## niobium-doped 2H-MoS2 (P63/mmc) at a doping concentration of 2.3×10²¹ cm⁻³ (12.5% of Mo sites), layered crystal in bulk form, neutral dopant superlattice, r2SCAN+rVV10 cell parameters of the undoped host, SOC excluded
TASK on r2SCAN+rVV10 geometries results
remark: the same calculation in HSE06 missed its lab check; the band edge that is followed isn't the host's outermost in this method
calculated change in the band gap (undoped host with as many holes in jellium): 0.017 eV

## elementary step MoO2Br2(ads) + H(ads) → MoO2Br(ads) + HBr(ads) on tetragonal MoSi2(112) with Si termination
harmonic transition-state theory on r2SCAN+rVV10//rev-vdW-DF2 results
remark: the same calculation in rev-vdW-DF2 missed its lab check on barriers
log10 of the forward rate constant in s⁻¹ (200 °C, per site at unit coverages): -0.1
log10 of the forward rate constant in s⁻¹ (300 °C, per site at unit coverages): 2.3
log10 of the forward rate constant in s⁻¹ (400 °C, per site at unit coverages): 3.9

## amorphous phase of Ga2O3, reaction Ga-O + H2O → Ga-OH + H-O of one molecule with one Ga-O bond, one bond selected for low ETS, r = 1.93 Å, CN(attacked Ga) = 4 O, CN(leaving O) = 3 Ga, θ(Ga–O–Ga) = 93° and 137° relative to the bond
r2SCAN+rVV10 results
remark: this method missed its lab check on reaction energies; a learned potential made the glass; other bonds change too; the search is unsure in glasses with a metal; the molecule falls apart with no barrier
free energy of reaction (each gas at 1 bar, 25 °C): -0.44 eV
free energy of reaction (each gas at 1 bar, 400 °C): 0.22 eV
free energy of reaction (each gas at 1 bar, 900 °C): 1.09 eV

## sp²-bonded amorphous BN, reaction B-N + NH3 → B-NH2 + H-N of one molecule with one B-N bond, before the molecule arrives at one representative 1.5 Å B–N bond, attacked B coordinated by 3 N, leaving N by 3 B at 114° and 115° to that bond
r2SCAN+rVV10 results
remark: the glass is a bond-switching model
Bader charge of the attacked B: 2.27 e
Bader charge of the leaving N: -2.27 e

## amorphous InGaZnO_x (In/Ga/Zn molar ratio 4/1/1), O atom (of a hydroxyl; neighbours In at 2.22 Å (which has 6 O), In at 2.28 Å (5 O), In at 2.30 Å (5 O); H at 1.007 Å; 1.01 Å from the defect) at interstitial H (charge +1; as a hydroxyl; nearest metals In at 2.7 Å, Ga at 2.7 Å, In at 2.7 Å, In at 2.8 Å and In at 2.9 Å)
LAK on r2SCAN geometries results
remark: such values missed their lab check; a learned potential made the glass
quadrupole coupling C_Q of ¹⁷O: -4.42 MHz
field-gradient asymmetry η: 0.66

## amorphous HfO2 with 6.7 OH groups/nm², C atom (bonded to 3 H and N; one of 8 alike) of intact adsorbed Sn(NMe2)4, surface coverage 0.84 nm⁻²
r2SCAN on r2SCAN+rVV10 geometries results
remark: one small patch, and a learned potential made the glass; at best metastable, as a reacted form is lower; a bond of the surface opens
Bader charge of C (ground state): 0.46 e
Bader charge of C (with the core hole, counting its charge): -0.71 e
adsorbate's gain of Bader electrons with the core hole (which overstates the charge transfer): 0.11
range of the initial-state C 1s shifts over the like atoms (highest less lowest): 0.62 eV

## amorphous InGaZnO_x (In/Ga/Zn molar ratio 1/2/1), O atom (bonded to 1 In, 2 Ga and 1 Zn; 2.72 Å from the defect) at interstitial H (charge +1; as a hydroxyl; nearest metals Ga at 2.5 Å, In at 2.7 Å, Zn at 2.7 Å, In at 2.9 Å and Ga at 2.9 Å)
LAK on r2SCAN geometries results
remark: such values missed their lab check; a learned potential made the glass
quadrupole coupling C_Q of ¹⁷O: 4.30 MHz

## amorphous SiOCN network in which 11% of the atoms are hydrogen (simulation cell Si40O40N18C10H14), one H2O molecule, at one cell's bottleneck, in a ring of 9 Si, 2 C, 2 N and 5 O atoms, centred 2.24 Å from the nearest atom of the undisturbed glass, closest contact O to H 2.26 Å
r2SCAN on r2SCAN+rVV10 geometries results
remark: not checked against measurements; the glass is a bond-switching model; for the intact gas, which may also react with the glass
barrier to permeation (highest point of the easiest path through the glass, relative to the free gas): 0.25 eV
barrier to diffusion (highest point of the easiest path through the glass, relative to the lowest site): 0.85 eV

## clean TiN(100) surface, TiCl4 adsorbed on a full inhibitor layer of bis(dimethylamino)dimethylsilane (bound by SiMe2(NMe2)2 → SiC4H12N* + C2H6N*; 1.1 per nm²), less one molecule per cell,, surface cell area 1.78 nm², p = 10 Pa
transition-state theory on r2SCAN+rVV10 results
remark: not checked against measurements; its electronic state is in doubt; with estimated vibrations
log10 of the equilibrium fractional coverage by the intact molecule, ignoring reactions (250 °C): 0.0

## O_i in an Pt(111)/a-HfO2/Pt(111) stack, interface 2, 1.9 Å from the electrode's surface plane, 9.9×10¹³ /cm²
HSE06 results
remark: one site in one model; includes a wider rearrangement of the stack; run without spin; not checked against measurements
formation energy at the electrode's Fermi level (against O2 molecules): -1.20 eV

## Cl-terminated Si(111) (one Cl per top Si atom) with 5.2 Cl per nm² additionally adsorbed, reaction 1/2 Cl2(g) → Cl(surface), 1.15 nm² supercell
rev-vdW-DF2//r2SCAN+rVV10 results
remark: r2SCAN+rVV10 missed its lab check on metals; a rebuilt layer, which a real surface needn't reach
mean reaction energy (from zero up to this coverage): -1.06 eV
mean reaction energy (from 3.5 per nm² up to this coverage): -1.63 eV

## adsorbate-free Ir (111) facet, Cl atom (in Cl2Ti; bonded to Ti) of the adsorbed product of the step TiCl3* → TiCl2* + Cl* (earlier: TiCl4 dissociates at its bond to Cl), surface coverage 0.98 nm⁻²
r2SCAN on r2SCAN+rVV10 geometries results
remark: the product may have lower forms
Bader charge of Cl (ground state): -0.60 e
Bader charge of Cl (with the core hole, counting its charge): 0.03 e
adsorbate's gain of Bader electrons with the core hole (which overstates the charge transfer): 0.67

## one N atom replacing one O atom in amorphous Ga-Zn oxide (Ga:Zn atomic ratio 1:5), first shell of the O site before the defect is introduced: Ga at 1.84 Å, Zn at 1.96, 2.06 and 2.15 Å
r2SCAN results
remark: a learned potential made the glass; not checked against measurements, and a related check on crystals missed; one site in one model
reaction energy of filling the O vacancy (negative if favourable) (from ½N2, charge 0 when empty and -1 when filled, Fermi level at the conduction band minimum): -0.15 eV
reaction energy of filling the O vacancy (negative if favourable) (from ½N2, charge +2 when empty and -1 when filled, Fermi level at the conduction band minimum): -1.24 eV

## 4H-silicon carbide in No. 186, Ca-for-Si substitution (Ca_Si), at the k site of Si, total magnetic moment 1 μ_B for q = +1 and 2 μ_B for q = 0
HISS results
remark: the spin is unsure; may be a broken-symmetry spin state; such values missed their lab check
vertical emission energy if radiative (electron capture at charge +1): 2.32 eV
vertical photoionization energy (electron release from charge 0): 3.28 eV
vertical emission energy if radiative (hole capture at charge 0): 0.40 eV
vertical photoionization energy (hole release from charge +1): 1.36 eV

## amorphous SiO2 with 4.1 OH/nm², reaction O-H* + AlMe2(OiPr) → O-AlMe2* + iPrOH (AlMe2(OiPr) = isopropoxodimethylaluminium) at a full inhibitor layer of acetic acid (bound by AcOH + OH* → C2H3O2* + H2O; 3.4 per nm²), surface cell area 1.45 nm²
rev-vdW-DF2//r2SCAN+rVV10 results
remark: not checked against measurements; one patch of a glass that a learned potential made; the slab has a lower form
transition-state energy (relative to the separated reactants): -0.37 eV
activation barrier (from the adsorbed state): 0.89 eV
reaction energy (from the separated reactants to the adsorbed products): -0.98 eV
reaction energy (from the separated reactants to the separated products): -0.59 eV

## one Mn adatom on freestanding perfect h-BN monolayer with the in-plane lattice expanded by 4% biaxially
RPBE on r2SCAN+rVV10 geometries results
remark: not checked against measurements; assumes that the spin changes freely
barrier to pass through the sheet from where it lands: 4.95 eV